formula  symmetry  system  theory  remark  density of states within about 0.4 eV of the Fermi level [states/eV per atom]
trigonal Ag3In4Sn  P3m1, No. 156  -  LDA  doubtful  0.373
Zr2NbSe6  -  tellurium on the selenium site (TeSe) (next to 1 Nb and 2 Zr) in a sheet, 1 in 18  rev-vdW-DF2  -  0.462